Calculated properties

According to HSE, a (0001) slab of Co3Ta (P63/mmc, No. 194) (t_film = 4.1 Å) has a work function φ of 4.60 eV.
At the AM05 level, Cu7Sn (Fm-3m) (remark: doubtful) shows a mean density of states in a window of roughly ±0.4 eV centred on E_F of 0.298 states/eV per atom.
At the GGA-PBEsol level, BaGaSb3Sn (P21/m, No. 11) shows a mean atomic volume of 31.6 Å³ per atom.
According to rVV10, a two-dimensional (2D) nanosheet of AsP (P2/m, No. 10) (1-layer) has a mean NN distance of 2.335 Å, a thickness d from the bottommost to the topmost atom of 1.461 Å, a lattice parameter a of 3.485 Å and a unit-cell edge length b of 6.014 Å.
According to LDA, a neutral As vacancy (site 6 of 6) in As6GaIn6P (Imm2, No. 44) (28-atom cell, chemical potentials of the pure elements) has a formation energy of 2.12 eV.
At the PET-MAD-S 1.6 (machine-learned potential) level, As2BaMgSr (Cmc21, No. 36) shows a formation enthalpy of -1.31 eV per atom.
According to GGA-PBEsol, a (11-20) slab of AsBiHg (P3m1, No. 156) (t_film = 10.2 Å) has a surface energy σ of 0.42 J/m².
According to r²SCAN, Heusler AlCo2Ta (remark: doubtful) has a spin polarization near E_F of 97.53 %.
At the MACE-MPA-0 (machine-learned potential) level, a neutral N vacancy in InNScZr2 (P4/mmm, No. 123) (30-atom cell, chemical potentials of the pure elements) shows a formation energy of 4.44 eV.
At the vdW-DF level, AgIn5Y (P4/mmm, No. 123) shows a mean density of states in a window of roughly ±0.4 eV centred on E_F of 0.422 states/eV per atom.
According to SevenNet-0 (machine-learned potential), AgIrLa2 (R-3m, No. 166) has a formation enthalpy of -0.47 eV per atom.
According to r2SCAN+D3(BJ), a (100) slab of NbPd2 (I4/mmm, No. 139) (t_film = 8.4 Å) has a mean density of states in a window of roughly ±0.2 eV centred on E_F of 0.821 states/eV per atom.
According to GGA-PBEsol, the (010) surface of Mg2ZnO3 (Cmmm) (12.7 Å film) has a CBM depth below vacuum of 2.93 eV.
According to LDA, a (110) slab of AgBi2CuIn2 (F222, No. 22) (t_film = 4.8 Å) (remark: doubtful: it includes the strain energy of another functional's geometry) has a surface energy σ of 0.51 J/m².
According to r²SCAN, a neutral interstitial C atom in IrNb4Pd3Si4 (Pm, No. 6) (24-atom cell, chemical potentials of the pure elements) has a formation energy of 2.01 eV.
According to HSE, In replacing Cd in BiBr6CdCs (P312, No. 149) (substituted fraction x = 1/6) has a calculated maximum gap around the Fermi energy of 2.052 eV, a calculated highest occupied to lowest unoccupied eigenvalue gap of 1.001 eV, a total magnetic moment per cell of 1 μB and a maximum site-projected spin moment of 0.406 μB.